| compound | space group | case | method | remark | result |
|---|---|---|---|---|---|
| adsorbate-free Mo(110) | - | surface Mo atom (bonded to H and 10 Mo, and to Cl of the adsorbate; level with the adsorbate-free surface's top heavy atom) beside reacted HfCp2Cl2 (split into C10H9ClHf (on Mo), H (on Mo) and Cl (on Mo)), 0.89 nm⁻² coverage | r2SCAN ΔSCF on r2SCAN+rVV10 geometries | its lab check passed, but had no case like this; other products may be lower | Mo 3d5/2 binding energy (referenced to the Fermi level, calibrated to one measured line) 227.73 eV; Mo 3d5/2 binding energy shift relative to the substrate peak -0.17 eV; ΔBE_initial(Mo 3d5/2) vs. substrate peak 0.00 eV; ΔBE_final(Mo 3d5/2) vs. substrate peak -0.17 eV |
| adsorbate-free Ir(111) | - | C atom (in C2H6N; bonded to 3 H and N; one of 2 alike) of reacted Sn(NMe2)4 (split into C6H18N3Sn (on Ir) and C2H6N (on Ir)), 0.98 nm⁻² coverage | r2SCAN ΔSCF on r2SCAN+rVV10 geometries | not checked against measurements; other products may be lower | ΔBE(C 1s) relative to C bound to 3 H and N in TDMASn vapor after adding the pre-adsorption work function φ -0.42 eV; initial-state ΔBE of C 1s (reference: C bonded to 3 H and N in Sn(NMe2)4 vapor, work function of the adsorbate-free surface added) 1.91 eV; final-state (screening) part of the C 1s shift (relative to C bonded to 3 H and N in gaseous Sn(NMe2)4, after adding the adsorbate-free surface's work function) -2.33 eV |
| dimerized Si(100)-(2×1) with one terminal Si-F bond per dimer atom | - | etch step (*Si)2(*SiF)CF + HF(g) → (*Si)2CHF + *SiF2 (HF breaking the C-Si dimer bond; C in place of the reacting Si atom), 1.18 nm² slab model | r2SCAN+rVV10 | not checked against measurements | binding energy of the reactant to the surface (negative if bound) -0.30 eV; reaction energy from separated reactants to product -2.48 eV |
| amorphous HfO2 with 6.7 OH per nm² | - | Cl atom (bonded to Ti; accepting 3 H bonds from O; one of 3 alike) of intact adsorbed TiCl4, coverage 0.84 per nm² | r2SCAN+rVV10 | one small patch, and a learned potential made the glass; a bond of the surface opens | chlorine–titanium bond length 2.47 Å; minimum H···A hydrogen-bond distance with this atom as acceptor A and O as donor 2.15 Å; Δz above the uppermost heavy atom of the adsorbate-free surface 0.2 Å |
| α-cristobalite SiO$_2$(101) surface with 4.9 F atoms per nm² | - | surface Si atom (bonded to F and 3 O; 1.9 Å below the surface's top heavy atom; one of 4 alike) | PBEsol ΔSCF on r2SCAN+rVV10 geometries | its lab check passed, but had no case like this | Si 2p3/2 photoelectron peak position on a vacuum-referenced binding-energy scale calibrated with one experimental line 109.77 eV; Si 2p3/2 binding energy shift relative to the substrate peak 0.26 eV |
| rutile SnO$_2$ | - | silver dopant on a tin site, ground-state configuration in each charge state | r2SCAN | not checked against measurements | Ω$_{rel}$ at q = 0 -0.6 Å³ |
| YRh$_3$C | Pm$\bar{3}$m | r²SCAN geometry | r2SCAN | - | average carrier speed at the Fermi level 5.65 ×10⁵ m/s |
| amorphous ZrO2 | - | reaction Zr-O + H2O → Zr-OH + H-O of one molecule with one Zr-O bond, at one 1.96 Å bond picked for a low product, with the attacked Zr bonded to 6 O, and the leaving O to 2 Zr at an angle of 146° to the bond | PBE0-D3(BJ) on r2SCAN+rVV10 geometries | the same calculation in r2SCAN+rVV10 missed its lab check on reaction energies; a learned potential made the glass; other bonds change too; the search is unsure in glasses with a metal; the attacked bond doesn't fully break | reaction energy relative to the gas-phase molecule and the pristine glass (negative = exothermic) -1.09 eV |
| interstitial H in amorphous Ga-Zn oxide (Ga:Zn = 1:1) | - | charge 0, with H bonded to Zn at 1.68 Å, and 2.38 Å from the nearest O | r2SCAN | a learned potential made the glass | Bader charge on H -0.14 e |
| β-Si3N4 | P63/m | Al on Si's site next to C on Si's site, charge -1 | r2SCAN | - | q$_{Bader}$(N) for one atom 0.8 Å from the defect center -1.82 e; q$_{Bader}$(N) for one atom 1.8 Å from the defect center -1.85 e; mean Bader charge on 2 N atoms at 2.5 Å from the defect centre -2.32 e; q$_{Bader}$(Si) for one atom 2.5 Å from the defect center 3.07 e; mean Bader charge on 2 N atoms at 2.6 Å from the defect centre -1.84 e; q$_{Bader}$(N) for one atom 3.1 Å from the defect center -2.31 e |
| m-phase HfO$_2$ (P21/c) containing indium at 12.5% and tantalum at 12.5% of all cations | - | stress-free, Hf$_{24}$In$_4$Ta$_4$O$_{64}$ SQS supercell, one configuration | r2SCAN+rVV10 | - | average AIM (Bader) charge of In 2.03 e; average AIM (Bader) charge of Hf 2.72 e; average AIM (Bader) charge of Ta 3.04 e; average AIM (Bader) charge of O -1.34 e |
| oxidation of the Ge–Si bond in the SiGe cluster model Ge(SiH$_3$)(OH)$_2$-SiH$_3$ by H$_2$O$_2$ in aqueous solution | - | 1 further explicit water, etchant at 1 mol/L, multistep oxidation | LC-ωPBE-D3(BJ)/SMD//B3LYP-D4 | this method missed its lab check; ωB97M-V's barriers for Ge and SiGe are far above those from measured etch rates | overall free-energy barrier ΔG‡ (25 °C, largest climb from the reactants or any earlier minimum) 120.5 kJ/mol; base-10 logarithm of the per-bond Eyring rate in s⁻¹ at 25 °C and an etchant concentration of 1 mol L⁻¹ -8.3 |
| rutile TiO2 | - | (110) film clamped to the lattice of RhO2, space group Cmm2, the ideal rutile cell's axes a ≤ b, single domain at 0 K and fixed strain | r2SCAN+rVV10 with PBEsol's Born charges and ε∞ | this method missed its lab check; the cell is polar, so this may be a frozen ferroelectric's response; undoped rutile TiO2 comes out much too soft | mean static dielectric constant ε$_0$ 156; out-of-plane static dielectric constant 231; static dielectric tensor component ε$_{aa}$ 169; zero-frequency dielectric constant for E ∥ b 169; ε$_c$(0) 131 |
| Si in place of one Mo atom 1.7 Å below the Si-terminated hexagonal MoSi2(10-11) surface | - | optimized geometry has Si off its nominal site | rev-vdW-DF2 | - | z(Si) − z(top atoms of clean surface) -0.10 Å; Si off-centering distance 1.80 Å; d(Si–nearest Si) 2.38 Å; shortest d(Si–Mo) 2.60 Å; Si Bader charge 0.08 e; maximum displacement of the host atoms 0.41 Å |
| 3-atom Ir cluster on TiN(111), with a full layer of O in the places of the next N, and H on one O in three | - | lowest-lying isomer found, unreacted with the support | PBEsol | the same calculation in r2SCAN+rVV10 missed its lab check; rests on an intact structure that is metastable against reacting with the surface; an idealized termination | formation energy per atom relative to the bulk metal 4.06 eV; E$_b$ = (E$_{slab}$ + n E$_{atom}$ − E$_{cluster}$/slab)/n 4.31 eV |
| CHOH adsorbed on the (100) facet of RuAl with Al as the terminating layer | - | - | r2SCAN+rVV10//rev-vdW-DF2 | the same calculation in rev-vdW-DF2 missed its lab check | E$_{form}$ (ref. CH$_4$(g), H$_2$O(g), H$_2$(g)) 1.99 eV |